Computed values

crystal	space group	method	remark	hole effective mass m_h* harmonically averaged over directions [mₑ]
ZrPtS₄	P2/c, monoclinic	r2SCAN+D3(BJ)-ATM	doubtful	0.540